First-principles data

Task: estimate the CCSD(T)//ωB97X-D3(BJ) result for the EI fragmentation Fe(CO)(NO)2 + e⁻ → [CO]⁺ + Fe(NO)2 + 2e⁻ (gas phase) (remark: not checked against measurements).
Answer: thermochemical threshold energy at 0 K 15.30 eV

Q: What does PBE0-D3(BJ)//ωB97X-D3(BJ) give for the gas-phase dissociative ionization e⁻ + AlMe2(NC4H8) → AlMe(NC4H8)⁺ + CH3 + 2 e⁻ (ligand: pyrrolidino) (remark: not checked against measurements)?
A: The thermochemical threshold energy at 0 K is 9.62 eV.

Q: What does CCSD(T)//ωB97X-D3(BJ) give for the gas-phase dissociative ionization e⁻ + ZnMe2(NHMe2) → ZnMe(NHMe2) + CH3⁺ + 2 e⁻ (remark: not checked against measurements)?
A: The thermochemical threshold energy at 0 K is 13.03 eV.